First-principles data

formula, symmetry, case, functional, valence band maximum below the vacuum level [eV]
barium chloride (BaCl2), R-3m, (11-20) slab, r2SCAN+rVV10, 6.98
CdGaAsS, R3m, (11-20) slab, DFT (r2SCAN), 5.60